{"compound": "Pb4Sn4S2Te3Se3", "space_group": "No. 10", "method": "revTPSS", "remark": "doubtful: it includes the strain energy of another functional's geometry", "E_mix (ref. Pb2Sn2SSe3 and Pb2Sn2STe3, both R-3m) [meV atom⁻¹]": 20.93}